Ge–Si bond oxidation in GeH(SiH₃)F-SiH₃ (SiGe cluster model) by aqueous H₂O₂, stepwise oxidation mechanism, 3 additional explicit waters, etchant concentration 1 mol/L; PBE0-D3(BJ)/SMD//B3LYP-D4 (remark: this method missed its lab check); reactant-complex free energy at 25 °C, referenced to the free reactants 25.6 kJ/mol; Gibbs energy at 25 °C of intermediate 1 (bond not yet cleaved) with respect to the infinitely separated reactants 70.6 kJ/mol; G(INT2) − G(separated reactants) at 25 °C (bond cleaved, no new bond in its place) 73.8 kJ/mol; Gibbs energy of the third transition state relative to the separated reactants (Ge-O forms, O-O breaks and 2 H transfers, 25 °C) 99.7 kJ/mol; ΔG of the product complex vs. separated reactants (25 °C) -403.8 kJ/mol
the aqueous cleavage of the W-O bond of WO2(OH)-OWO2OH (a cluster model of WO3) by H2O2 (keeping its O-O bond), 3 further explicit waters, etchant at 1 mol/L, a path on which the metal first binds the new group; ωB97M-V/SMD//B3LYP-D4 (remark: this method missed its lab check; includes the metal's uptake of water; the metal may hold too few waters; forms with a further bridge, which can be much lower, were left out); reactant-complex free energy at 25 °C, referenced to the free reactants -30.7 kJ/mol; Gibbs free energy of the first transition state (W-O bond formation) relative to the separated reactants at 25 °C -0.8 kJ/mol; free energy of intermediate 1 (bond not yet cleaved, new ligand other than water bound to the metal) at 25 °C with respect to the separated reactants -22.8 kJ/mol; Gibbs free energy change from the isolated reactants to the second transition state (hydrogen transfer) at 25 °C 18.4 kJ/mol; G_rel of intermediate 2 after coordination of a new non-water ligand to the metal and before bond cleavage (25 °C, reference: separated reactants) 8.7 kJ/mol; G_rel of the 3rd TS (W-O bond-breaking step, T = 25 °C, zero at isolated reactants) 35.6 kJ/mol
the aqueous cleavage of the Hf-O bond of Hf(OH)3-OSi(OH)3 (a cluster model of a silicate of Hf) by H3PO4, 3 further explicit waters, etchant at 1 mol/L, a path on which the metal first binds the new group; PBE0-D3(BJ)/SMD//B3LYP-D4 (remark: this method missed its lab check; includes the metal's uptake of water; the metal may hold too few waters; forms with a further bridge, which can be much lower, were left out); reactant-complex free energy at 25 °C, referenced to the free reactants -59.4 kJ/mol; Gibbs free energy of the first transition state (Hf-O bond formation) relative to the separated reactants at 25 °C -26.6 kJ/mol; free energy of intermediate 1 (bond not yet cleaved, new ligand other than water bound to the metal) at 25 °C with respect to the separated reactants -82.2 kJ/mol; G_rel of intermediate 2 after coordination of a new non-water ligand to the metal and before bond cleavage (25 °C, reference: separated reactants) -56.5 kJ/mol; G_rel of the 3rd TS (Hf-O bond-breaking step, T = 25 °C, zero at isolated reactants) -30.1 kJ/mol; ΔG of the product complex vs. separated reactants (25 °C) -49.6 kJ/mol
wet-etch step in which aqueous NH₂OH, reacting through its O, breaks the Mo-O bond of MoO₂(OH)-OMoO₂OH (cluster model for MoO₃), microsolvated by 3 extra waters, 1 mol/L etchant, metal binds the entering ligand first; ωB97M-V/SMD//B3LYP-D4 (remark: this method missed its lab check; includes the metal's uptake of water; the metal may hold too few waters; forms with a further bridge, which can be much lower, were left out); reactant-complex free energy at 25 °C, referenced to the free reactants -24.3 kJ/mol; relative Gibbs energy of TS1 (Mo-O bond forming and H transfer, 25 °C, separated reactants taken as zero) -3.8 kJ/mol; Gibbs energy with respect to the infinitely separated reactants of the intermediate with the bond intact and a new group other than water coordinated to the metal at 25 °C -10.5 kJ/mol; ΔG of the product complex vs. separated reactants (25 °C) 19.2 kJ/mol
the aqueous cleavage of the Si-Ge bond of SiH2(OH)-Ge(GeH3)3 (a cluster model of SiGe) by F⁻, 3 further explicit waters, etchant at 1 mol/L, associative path; LC-ωPBE-D3(BJ)/SMD//B3LYP-D4 (remark: this method missed its lab check); reactant-complex free energy at 25 °C, referenced to the free reactants 26.6 kJ/mol; Gibbs free energy of the first transition state (Si-F bond formation) relative to the separated reactants at 25 °C 57.5 kJ/mol; Gibbs free energy of the first intermediate (adduct) relative to the separated reactants at 25 °C 38.4 kJ/mol; free energy of the second transition state (Si–Ge bond breaking) relative to the isolated reactants at 25 °C 48.5 kJ/mol; Gibbs free energy change at 25 °C from the separated reactants to the second intermediate, with the bond broken and a new group bonded to the central atom 39.5 kJ/mol; Gibbs free energy of TS3 (H transfer) relative to the separated reactants at 25 °C 44.5 kJ/mol
aqueous cleavage of the Ti-N bond of Ti(OOH)(OH)2-NHTi(OH)3 (a cluster model of titanium nitride in peroxide) by HF2⁻, microsolvated by 3 extra waters, 1 mol/L etchant, metal binds the entering ligand first; PBE0-D3(BJ)/SMD//B3LYP-D4 (remark: this method missed its lab check; includes the metal's uptake of water; the metal may hold too few waters; forms with a further bridge, which can be much lower, were left out); reactant-complex free energy at 25 °C, referenced to the free reactants 1.7 kJ/mol; relative Gibbs energy of TS1 (Ti-F bond forming and H transfer, 25 °C, separated reactants taken as zero) 24.9 kJ/mol; free energy of intermediate 1 (bond not yet cleaved, new ligand other than water bound to the metal) at 25 °C with respect to the separated reactants -21.8 kJ/mol; G_rel(TS2) at 25 °C (Ti–F bond making, isolated reactants = 0) 0.6 kJ/mol; G_rel of intermediate 2 after coordination of a new non-water ligand to the metal and before bond cleavage (25 °C, reference: separated reactants) -49.1 kJ/mol; G_rel of the 3rd TS (Ti-N bond-breaking step, T = 25 °C, zero at isolated reactants) -26.1 kJ/mol
attack of HF₂⁻, accompanied by NH₄⁺, that cleaves the Si–O bond of Si(OH)F₂-OSiH₃ (a molecular model of SiO₂) in water, 1 M pre-complexed etchant, +3 explicit H2O, associative route; LC-ωPBE-D3(BJ)/SMD//B3LYP-D4 (remark: this method missed its lab check); reactant-complex free energy at 25 °C, referenced to the free reactants 20.1 kJ/mol; Gibbs free energy of the first transition state (Si-F bond formation) relative to the separated reactants at 25 °C 28.9 kJ/mol; Gibbs free energy of the first intermediate (adduct) relative to the separated reactants at 25 °C -3.1 kJ/mol; ΔG(isolated reactants → TS2) at 25 °C (Si-F formation and 3 H transfers in TS2) 40.5 kJ/mol; second-intermediate free energy referenced to the free reactants (adduct, 25 °C) -15.8 kJ/mol; relative free energy ΔG of the adduct INT3 at 25 °C with the separated reactants as reference 17.3 kJ/mol
cleavage of the Ge-N bond by aqueous F⁻ in the Ge(OH)₃-NH₂ cluster model of an oxidized Ge nitride surface, 3 additional explicit H₂O, etchant at 1 mol L⁻¹, associative reaction path; ωB97M-V/SMD//B3LYP-D4 (remark: this method missed its lab check); reactant-complex free energy at 25 °C, referenced to the free reactants 20.4 kJ/mol; Gibbs free energy of the first transition state (Ge-F bond formation) relative to the separated reactants at 25 °C 29.6 kJ/mol; Gibbs free energy of the first intermediate (adduct) relative to the separated reactants at 25 °C 12.5 kJ/mol; Gibbs free energy change from the isolated reactants to the second transition state (hydrogen transfer) at 25 °C 38.4 kJ/mol; second-intermediate free energy referenced to the free reactants (adduct, 25 °C) 29.9 kJ/mol; Gibbs free energy of TS3 (H transfer) relative to the separated reactants at 25 °C 31.4 kJ/mol
NH₃-mediated Si–O bond scission in the SiO₂ model cluster Si(OSiH₃)(OH)₂-OSiH₃ in water, 3 additional explicit H₂O, etchant at 1 mol L⁻¹, associative reaction path; ωB97M-V/C-PCM//B3LYP-D4 (remark: this method missed its lab check); reactant-complex free energy at 25 °C, referenced to the free reactants 21.4 kJ/mol; Gibbs free energy of the first transition state (Si-N bond formation) relative to the separated reactants at 25 °C 56.6 kJ/mol; Gibbs free energy of the first intermediate (adduct) relative to the separated reactants at 25 °C 46.7 kJ/mol; G_rel(TS2) at 25 °C (Si–O bond making, isolated reactants = 0) 86.0 kJ/mol; second-intermediate free energy referenced to the free reactants (adduct, 25 °C) 84.2 kJ/mol; TS3 Gibbs energy vs. free reactants (3 H transfers, 25 °C) 130.6 kJ/mol
the aqueous cleavage of the Si-Si bond of Si(SiH3)(OH)F-SiH3 (a cluster model of silicon) by OH⁻, 3 further explicit waters, etchant at 1 mol/L, associative path; ωB97M-V/SMD//B3LYP-D4 (remark: this method missed its lab check); reactant-complex free energy at 25 °C, referenced to the free reactants -25.3 kJ/mol; free energy of activation from the separated reactants to the first transition state at 25 °C (Si–O bond formation with 2 hydrogen transfers) 17.5 kJ/mol; Gibbs free energy of the first intermediate (adduct) relative to the separated reactants at 25 °C -27.8 kJ/mol; Gibbs energy change from the separated reactants to transition state 2 (Si–Si bond scission) at 25 °C -11.7 kJ/mol; Gibbs free energy change at 25 °C from the separated reactants to the second intermediate, with the bond broken and a new group bonded to the central atom -28.4 kJ/mol; Gibbs free energy of TS3 (H transfer) relative to the separated reactants at 25 °C -27.9 kJ/mol
aqueous oxidation of the Si-B bond of Si(OH)3-BH3⁻ (a cluster model of boron-doped silicon) by peracetic acid, extra explicit H2O: 3, etchant: 1 mol/L, mechanism: one-step oxidation; ωB97M-V/C-PCM//B3LYP-D4 (remark: this method missed its lab check); reactant-complex free energy at 25 °C, referenced to the free reactants 15.3 kJ/mol; Gibbs free energy of the transition state (Si–O and B–O formation, Si–B and O–O cleavage) relative to the separated reactants at 25 °C 104.3 kJ/mol; ΔG of the product complex vs. separated reactants (25 °C) -493.3 kJ/mol
the aqueous cleavage of the Si-O bond of Si(OSi(OH)3)2F-OSi(OH)3 (a cluster model of SiO2) by HF with H3O⁺, 3 further explicit waters, etchant at 1 mol/L, its parts already together, associative path; LC-ωPBE-D3(BJ)/SMD//B3LYP-D4 (remark: this method missed its lab check); reactant-complex free energy at 25 °C, referenced to the free reactants 22.9 kJ/mol; relative Gibbs energy of TS1 (Si-F bond forming and H transfer, 25 °C, separated reactants taken as zero) 71.6 kJ/mol; ΔG of the adduct intermediate with respect to the separate reactants at 25 °C 59.7 kJ/mol; ΔG of the product complex vs. separated reactants (25 °C) 27.9 kJ/mol